Calculated properties

We ran HSE06+D3(BJ) on a sheet of HfZrVS6 (space group R3) (1 layer) and found that its maximum local spin moment is 1.043 μ_B.
We ran r²SCAN on the (010) surface of VGaO3 (space group Cmcm) (6.0 Å film) (remark: not the ground state) and found that its maximum local spin moment is 1.613 μ_B.